Computed values

We ran LDA+U on ZnNi₂O₄ (I4₁/a) and found that its density of states within about 0.4 eV of the Fermi energy is 0.388 states/eV per atom, its DOS spin polarization near EF is 99.98 % and its max. atomic spin moment ms is 1.298 μ_B. When W₆MoN₇ (P6̄m2) (+2% (112̄0) biaxial strain) is calculated with PBE, the density of states within about 0.4 eV of the Fermi energy is 0.534 states/eV per atom. When Co9S8 (Fm-3m) (+2% biaxial strain in the (001) plane) is calculated with WC, the density of states within about 0.4 eV of the Fermi energy is 0.458 states/eV per atom. When AgCu₆In₅ (P3m1) (at a pressure of 4 GPa) is calculated with r2SCAN, the density of states within about 0.4 eV of the Fermi energy is 0.326 states/eV per atom. We ran PBE on Be₁₂Zr (I4/mmm) and found that its density of states within about 0.4 eV of the Fermi energy is 0.190 states/eV per atom. When NbPt3S6Se2 (P2/m) (at 8 GPa) is calculated with LDA (VWN) (remark: doubtful), the density of states within about 0.4 eV of the Fermi energy is 0.370 states/eV per atom. We ran r2SCAN on HfW₂TiO₈ (Pm) (at a pressure of 8 GPa) and found that its density of states within about 0.4 eV of the Fermi energy is 0.356 states/eV per atom. We ran PBEsol on Si₈C₇Ge (Pm) (+1% (001) biaxial strain) and found that its density of states within about 0.4 eV of the Fermi energy is 0.085 states/eV per atom. We ran r2SCAN on Zr₃CN₂ (P3̄m1) and found that its density of states within about 0.4 eV of the Fermi energy is 0.284 states/eV per atom and its energy relative to the C2/m ordering with 44% unlike pairs is 9.227 meV/atom. When Cd₆SnSe₇ (I4/mmm) (at the lattice parameters of Pb₆SnSe₇) is calculated with rev-vdW-DF2, the density of states within about 0.4 eV of the Fermi energy is 0.173 states/eV per atom. We ran PBE on Fe₄GaS₈ (F4̄3m) (remark: not the ground state) and found that its density of states within about 0.4 eV of the Fermi energy is 0.593 states/eV per atom, its DOS spin polarization near EF is -4.04 % and its max. atomic spin moment ms is 1.669 μ_B. When MnFeCo6Si8 (R3) is calculated with PBEsol, the density of states within about 0.4 eV of the Fermi energy is 0.631 states/eV per atom, the DOS spin polarization near EF is -20.61 % and the max. atomic spin moment ms is 0.458 μ_B.